Calculated properties

Task: estimate the SCAN+rVV10 result for a neutral N_i center in VTi6Sb2 [P-62m, no. 189] (27-atom cell, from the pure elements) (remark: doubtful: it includes the strain energy of another functional's geometry).
Answer: formation energy -3.18 eV

Task: estimate the hybrid DFT (HSE06) result for a neutral Bi_i center in BiAuSr2O6 [C2/m, no. 12] (50-atom cell, from the pure elements).
Answer: formation energy 2.13 eV

Q: What does hybrid DFT (HSE06) give for a neutral N vacancy in HfZr2N [Cmc21] (32-atom cell, from the pure elements) (remark: doubtful: it includes the strain energy of another functional's geometry)?
A: The formation energy is 3.98 eV.

Q: What does MS1 give for a neutral V_Zn center (site 3 of 3) in Zn6Sr5 [Cmmm, no. 65] (33-atom cell, Sr-rich) (remark: doubtful: it includes the strain energy of another functional's geometry)?
A: The formation energy is 0.43 eV.